Formula & Symmetry & Case & Method & Remark & Effective phonon energy at charge 0, 0/-1 configuration coordinate [meV] & E(q = -1, R$_{eq}$ of q = 0) − E(q = -1, R$_{eq}$ of q = -1) [eV] & Dimensionless Huang–Rhys coupling constant S for the defect relaxing in charge state -1 from its charge 0 geometry & Effective phonon energy at charge -1, 0/-1 configuration coordinate [meV] & Photoluminescence linewidth at 0 K for recombination of a conduction-band electron with the defect in charge state 0 [eV] \\
\hline
α-quartz SiO2 & P3221 & B on Si's site next to Ge on Si's site, net spin 1 μB at charge 0 and 0 μB at charge -1 & DFT-r2SCAN & such values missed their lab check & 25 & 2.19 & 34 & 59 & 0.60 \\